Computed values

Y4Pt (space group I-42d); r²SCAN; density of states at the Fermi energy including spin-orbit interaction: 0.98 per eV per atom; SOC-corrected cohesive energy: 4.82 eV per atom
Au2SbTe2 (space group P-3m1); r²SCAN+rVV10; density of states at the Fermi energy including spin-orbit interaction: 0.55 per eV per atom
Mg2Pt5GaB2 (space group P4/mbm); r²SCAN; density of states at the Fermi energy including spin-orbit interaction: 0.34 per eV per atom
ScHfRuRh (space group F-43m); r²SCAN; density of states at the Fermi energy including spin-orbit interaction: 0.26 per eV per atom; SOC-corrected cohesive energy: 6.28 eV per atom
Ni2Pt3Zn (space group P4/mmm); r²SCAN; density of states at the Fermi energy including spin-orbit interaction: 0.79 per eV per atom; SOC-corrected cohesive energy: 4.60 eV per atom
HfZrGe2As2 (space group P4mm); r²SCAN; density of states at the Fermi energy including spin-orbit interaction: 0.31 per eV per atom
Ag9Au2Sb (space group P4/mmm); r²SCAN; density of states at the Fermi energy including spin-orbit interaction: 0.29 per eV per atom
BaPtAg2 (space group R3m); r²SCAN; density of states at the Fermi energy including spin-orbit interaction: 0.40 per eV per atom
AcAgHg (space group P-6m2); r²SCAN; density of states at the Fermi energy including spin-orbit interaction: 0.62 per eV per atom
Ba8Sn2Ge (space group C2/m); r²SCAN; density of states at the Fermi energy including spin-orbit interaction: 0.40 per eV per atom
CuSn4 (space group P4/mmm); r²SCAN; density of states at the Fermi energy including spin-orbit interaction: 0.45 per eV per atom
NbPdPt2 (space group Pmmn); r²SCAN; density of states at the Fermi energy including spin-orbit interaction: 0.46 per eV per atom
ScTaRuIr (space group F-43m); r²SCAN; density of states at the Fermi energy including spin-orbit interaction: 0.61 per eV per atom; SOC-corrected cohesive energy: 6.71 eV per atom
Ni2AuSn4 (space group R-3m); r²SCAN; density of states at the Fermi energy including spin-orbit interaction: 0.36 per eV per atom
SrPtSn3 (space group I4mm); r²SCAN; density of states at the Fermi energy including spin-orbit interaction: 0.31 per eV per atom
CoPtGe2 (space group P21/m); r²SCAN; density of states at the Fermi energy including spin-orbit interaction: 0.18 per eV per atom
Pt12In3Sn (space group P4/mmm); r²SCAN; density of states at the Fermi energy including spin-orbit interaction: 0.53 per eV per atom
Ni5Ir2GaSi2 (space group P4/mbm); r²SCAN; density of states at the Fermi energy including spin-orbit interaction: 0.73 per eV per atom
Y5FeAu2 (space group Pbam); r²SCAN; density of states at the Fermi energy including spin-orbit interaction: 0.81 per eV per atom
AgTa3S6 (space group P63/mcm); r²SCAN; density of states at the Fermi energy including spin-orbit interaction: 0.45 per eV per atom
V3Rh2Pt3 (space group Immm); r²SCAN; density of states at the Fermi energy including spin-orbit interaction: 0.66 per eV per atom; SOC-corrected cohesive energy: 5.52 eV per atom
MgIrGa4 (space group Pmma); r²SCAN; density of states at the Fermi energy including spin-orbit interaction: 0.17 per eV per atom
SrAmVO4 (space group I4mm); r²SCAN+U; density of states at the Fermi energy including spin-orbit interaction: 0.60 per eV per atom
CeIr2Sn2 (space group P4/nmm); r²SCAN; density of states at the Fermi energy including spin-orbit interaction: 0.58 per eV per atom
Hf2Cu7 (space group C2/m); r²SCAN; density of states at the Fermi energy including spin-orbit interaction: 0.54 per eV per atom; SOC-corrected cohesive energy: 4.54 eV per atom
Ca4PtAu (space group P4/mmm); r²SCAN; density of states at the Fermi energy including spin-orbit interaction: 0.43 per eV per atom
VFe14Ir (space group Cmmm); r²SCAN; density of states at the Fermi energy including spin-orbit interaction: 0.51 per eV per atom; SOC-corrected cohesive energy: 4.81 eV per atom
Au2RhIn (space group P4/mmm); r²SCAN; density of states at the Fermi energy including spin-orbit interaction: 0.23 per eV per atom
ScPTe (space group Pmm2); r²SCAN+rVV10; density of states at the Fermi energy including spin-orbit interaction: 0.26 per eV per atom
Sc6BiP2Se3 (space group C2/m); r²SCAN; density of states at the Fermi energy including spin-orbit interaction: 0.38 per eV per atom
Y3Pd2Au (space group P4/mmm); r²SCAN; density of states at the Fermi energy including spin-orbit interaction: 0.61 per eV per atom
Ca3LaMn2Ir2O12 (space group P1); r²SCAN+U; density of states at the Fermi energy including spin-orbit interaction: 0.32 per eV per atom